{"formula": "zinc-blende SiGe", "case": "O at an interstitial site, an ordered alloy, charge 0, Cs symmetry, local vibrational mode: the highest of 2, mainly a stretch of Si-O", "xc": "r2SCAN meta-GGA", "kinetic energy distribution (KED) fraction for the O atom in the defect": 0.78, "squared amplitude of the normalized mass-weighted eigenvector on a Si atom 1.61 Å from the defect O": 0.21, "angle of the mode eigenvector to a ⟨111⟩ axis at the defect's oxygen atom [deg]": 5}
{"formula": "CoSi2", "case": "open step along [11-2] on the (111) surface, fluorite structure, unreconstructed, terrace ending in a whole Si-Co-Si layer, one layer high, from the vicinal (132) surface with terraces 7.5 Å wide, lowest-energy edge termination in PBEsol at midway chemical potentials, whose least coordinated atom is Si with 5 neighbours, with 1 more Si atom per period than the crystal and its terraces would have, for the Co atom with 6 neighbours within 2.76 Å", "xc": "DFT (PBEsol)", "atomic shift from the bulk-truncated position perpendicular to the vicinal plane (positive toward the vacuum) [Å]": -0.06, "mean bond strain with respect to the bulk crystal [%]": -1.7, "centre of gravity of the occupied d states referenced to the Fermi energy [eV]": -2.10}
{"formula": "Al_Ga + H near the interface of amorphous Al2O3 on amorphous InGaZnO4", "case": "z = 0.4 Å into amorphous InGaZnO4, with z = 0 at interface 1", "xc": "HSE06 hybrid DFT", "remark": "one site in one model; not checked against measurements", "DFT reaction energy of passivation against H2 molecules, E_F at mid-gap in amorphous InGaZnO4 (negative values exothermic) [eV]": -2.41}
{"formula": "gaseous MoH2F2⁺", "case": "doublet, rearranged, cation of: difluorodihydridomolybdenum", "xc": "ωB97X-D3(BJ)", "shortest Mo–H distance [Å]": 1.795, "shortest Mo–F distance [Å]": 1.767}
{"formula": "hydroxyl-terminated bixbyite In2O3(111) (3.4 bridging OH nm⁻²) with an additional 0.6 HF nm⁻² adsorbed", "case": "1.78 nm² surface cell", "xc": "r2SCAN+rVV10", "Bader charge state (average net charge) of newly added H attached to 1 O [e]": 0.60, "d(H-O), mean for added H bonded to 1 O [Å]": 0.973}
{"formula": "CO2 adsorbed on Si(100)-(2×1) with one OH and one H per dimer, all OH on the same side of the row", "case": "coverage 0.85 per nm², reacted: 1 of its O on 1 Si, its C on 1 Si, inserted into a surface bond, and in the surface 1 Si-Si bond opened", "xc": "ωB97M-V//r2SCAN+rVV10", "remark": "not checked against measurements; other products may be lower", "adsorption energy with surface reaction, referenced to the gas-phase molecule (exothermic negative) [eV]": -0.83}
{"formula": "amorphous InGaZnO4 generated with a cooling rate of 270 K/ps", "case": "O atom (bonded to 1 In, 1 Ga and 1 Zn; 3.78 Å from the defect) at interstitial H (charge -1; as a hydroxyl; nearest metals In at 2.7 Å, In at 2.8 Å, Ga at 3.2 Å, In at 3.5 Å and Zn at 3.5 Å)", "xc": "r2SCAN meta-GGA", "remark": "not checked against measurements; a learned potential made the glass; it may ionize in a larger cell; metals trap two of the electrons, and in HSE06 such forms are almost never as stable as charge +1; without the cell's charged background, about 0.2 eV higher per unit of positive charge; with the core hole its sign may differ", "initial-state oxygen 1s core-electron binding energy minus its mean value in the film without defects [eV]": -0.52, "initial-state contribution to the O 1s binding energy shift, referenced to the same atom with no defect present [eV]": -0.35}
{"formula": "gas-phase reaction MoF6 + SiH3NHSiH3 → Mo(N(SiH3)2)F5 + HF", "case": "second reactant: a molecular model of an imide bridge; surface modeled: silicon nitride", "xc": "ωB97X-D3(BJ)", "entropy of reaction at 298 K and 1 bar [J/(mol K)]": -14.7, "zero-point energy correction to the reaction enthalpy [kJ/mol]": -6.1}
{"formula": "the reaction SiI2N(CH3)2* → SiIN(CH3)2* + I* on Si-terminated hexagonal MoSi2(10-11)", "xc": "harmonic transition-state theory on optB88-vdW//rev-vdW-DF2", "remark": "the same calculation in rev-vdW-DF2 missed its lab check on barriers", "log₁₀ of the forward rate constant k_f (s⁻¹) at 200 °C": 12.4, "log₁₀ of the forward rate constant k_f (s⁻¹) at 300 °C": 12.4, "log₁₀ of the forward rate constant k_f (s⁻¹) at 400 °C": 12.4}
{"formula": "TiO2 with a rutile-type crystal structure", "case": "(111) film, +1% biaxial strain, space group C2/c, ideal rutile axes with a ≤ b", "xc": "r2SCAN+rVV10", "remark": "not checked against measurements; its symmetry isn't settled; undoped rutile TiO2 comes out much too soft", "point-charge polarization with formal ionic charges [μC cm⁻²]": 0.0}
{"formula": "TiF2", "sg": "Fm-3m", "xc": "r2SCAN+rVV10//rev-vdW-DF2", "remark": "open d shells are described poorly without a U; on a k-mesh that can miss the band edges", "calculated electronic band gap [eV]": 1.21}
{"formula": "non-crystalline SiO2 with 4.1 surface OH groups per square nanometer", "case": "reaction [C7H17NO2Si]H* + HfCl4 → [C7H17NO2Si]HfCl3* + HCl at a full inhibitor layer of (3-aminopropyl)triethoxysilane (bound by APTES + H* → SiC7H18NO2* + C2H6O; 1.4 per nm²), 1.45 nm² supercell", "xc": "ωB97M-V//r2SCAN+rVV10", "remark": "not checked against measurements; from a constrained structure, not a true saddle; one patch of a glass that a learned potential made; the products lie above the transition state; the slab has a lower form", "apparent activation energy relative to the separated reactants [eV]": 0.46}
{"formula": "amorphous phase of In-Ga-Zn-O with 4:2:3 cation stoichiometry", "case": "In atom (with a share of the trapped electrons; neighbours O at 2.05, 2.18, 2.25, 2.29 and 2.35 Å; nearest metal In at 2.99 Å; 1.94 Å from the defect) at an O vacancy (charge 0; the missing O was bonded to 3 In and 1 Zn; nearest metals In at 1.9 Å, In at 2.2 Å, Zn at 2.3 Å, In at 2.3 Å and Zn at 3.2 Å)", "xc": "LAK ΔSCF on r2SCAN geometries", "remark": "not checked against measurements; a learned potential made the glass; it may ionize in a larger cell", "In 3d core-level binding energy shift relative to the In average in the defect-free film [eV]": -0.74}
{"formula": "Ge atom inserted into amorphous SiO2", "case": "charge: 0, configurational average over supercells", "xc": "r2SCAN+rVV10 on r2SCAN geometries", "remark": "not checked against measurements; a learned potential made the glass; an electronic state is unsure", "barrier to diffuse 10 Å from its lowest-energy site [eV]": 1.95}
{"formula": "OH-terminated amorphous HfO2 (6.7 groups/nm²) after MoF6 chemisorption to give MoF5* and F* (optimized product with one O lost from the surface to Mo)", "case": "reaction MoOF5* + H2 → MoHOF4* + HF, 1.19 nm² supercell", "xc": "r2SCAN+rVV10", "remark": "not checked against measurements; a higher saddle may lie on the way; an unconfirmed saddle; one patch of a glass that a learned potential made; the precursor's own reaction is doubtful", "E_TS − E_IS, with the adsorbed state as initial state (IS) [eV]": 1.37, "apparent activation energy relative to the separated reactants [eV]": 1.29}
{"formula": "bare Pt(111) slab", "case": "reaction Mo(NtBu)2(NMe2)2 → Mo(NtBu)2(NMe2)* + NMe2* (Mo(NtBu)2(NMe2)2 = bis(tert-butylimido)bis(dimethylamido)molybdenum), 1.07 nm² supercell", "xc": "r2SCAN+rVV10", "remark": "this method missed its lab check on barriers; its electronic state is in doubt; the saddle may be that of another motion", "E_TS − E_IS, with the adsorbed state as initial state (IS) [eV]": 0.40, "apparent activation energy relative to the separated reactants [eV]": -3.45}